r²SCAN molecular dynamics run on pristine Ge(100) in the p(2×2) buckled-dimer reconstruction after an uptake of 6.3 Br atoms nm⁻², recoil ejection of Br from the surface, 1.28 nm² slab at 0 K, outermost Br with 1 bond to substrate Ge, launched at 3.941 eV along the outward normal, single run finished: potential energy gained by the system at time 17.28 fs = 0.73 eV, potential energy gained by the system at time 38.39 fs = 1.64 eV, potential energy gained by the system at time 64.73 fs = 2.40 eV, potential energy gained by the system at time 98.61 fs = 2.90 eV, potential energy gained by the system at time 134.61 fs = 3.02 eV
HSE06 on r²SCAN geometries run on amorphous ternary oxide containing indium and gallium in a mole ratio of 3 to 1, Ga atom (bonded to 5 O at 1.82 to 2.12 Å), defect-free, melt-quenched sample 7 (remark: such values missed their lab check; a learned potential made the glass) finished: ⁷¹Ga QCC (C_Q) = 21.9 MHz
r²SCAN-D4//ωB97X-D3(BJ) run on gas-phase dissociative ionization e⁻ + CoCp(C4H6) → CoCp⁺ + 1,3-C4H6 + 2 e⁻, ligand: butadiene (remark: not checked against measurements) finished: thermodynamic threshold (T = 0 K) = 9.87 eV
DD-r²SCAN run on cubic diamond (C), nearest-neighbor H_i–Si_C pair, spin magnetic moments of 1 and 0 μB in charge states 0 and -1, respectively, metastable in charge state -1 (remark: the pair isn't bound at some charges) finished: acceptor ionization energy (0/-) = 3.98 eV, acceptor level (0/-) below Ec = 1.60 eV